Computed values

We ran PBEsol on the (101̄1) facet of BaGe₃ in P6₃/mmc (3.8 Å film) and found that its calculated minimum vertical band gap is 0.616 eV.
When the (010) facet of Al₃NPSb in Cm (7.3 Å film) is calculated with r2SCAN, the calculated E_g is 1.43 eV.
We ran PBEsol on the (010) facet of ordered TiSi₀.₅Ge₀.₅ in P6̄m2 (3.5 Å film) (remark: doubtful) and found that its average DOS within approximately ±0.2 eV of the Fermi level is 0.472 states/eV per atom.
We ran PBE on the (001) facet of Ge₂Si in Cmcm (6.6 Å film, hydrogen-capped) and found that its CBM depth below vacuum is 3.80 eV.
We ran MACE-MPA-0+D3(BJ) (machine-learned potential) on TiZnAs₂S₈ in C2 and found that its incompressibility is 29 GPa.
We ran LDA on an I_Se center in ordered HfS₁.₆Se₀.₄ in P3̄m1 (1 in 6) (remark: doubtful) and found that its net spin magnetisation per cell is 0.426 μ_B and its maximum site-projected spin moment is 0.064 μ_B.
When the (110) facet of ZnAgPt₂ in P4/mmm (4.0 Å film) is calculated with r2SCAN (remark: doubtful), the average DOS within approximately ±0.2 eV of the Fermi level is 0.557 states/eV per atom.
We ran LDA on a slab cut parallel to the (010) plane of ZrCaSi₂ (about 8 Å thick (on the ordered crystal's own axes)) and found that its DOS at the Fermi level is 0.874 states/eV per atom.
We ran WC on the (010) facet of PbK₂SiTe₄ in C2/m (8.4 Å film) and found that its calculated E_g is 1.33 eV.
When ZnSe (F-43m) is measured, the surface energy is 0.6 J/m² ((110) face, fracture energy, fracture experiments). When the (101̄0) facet of wurtzite ZnSe (13.8 Å film) is calculated with PBE+D3(BJ) (remark: doubtful: it includes the strain energy of another functional's geometry), the specific surface energy is 0.51 J/m².
We ran MACE-MPA-0 (machine-learned potential) on a sheet of Ge2TeSe in Pmc21 (1 layer) (remark: doubtful: it includes the strain energy of another functional's geometry) and found that its E_f is -0.11 eV per atom.
When a Zn_In center in InBSb₂ in P4̄m2 (25% Zn) is calculated with PBEsol, the cell parameter a is 3.965 Å, the unit-cell parameter c is 6.222 Å, the mean dopant-site bond length (CN = 4) is 2.618 Å and the change in average atomic volume is -3.730 %.